ordered Mg0.6Hg0.4Se (space group C2, #5) by G₀W₀@r²SCAN -> quasi-particle gap from single-shot GW 2.42 eV
SbTeS2 (space group P1), atoms: as cut by G₀W₀@r²SCAN -> quasi-particle gap from single-shot GW 1.22 eV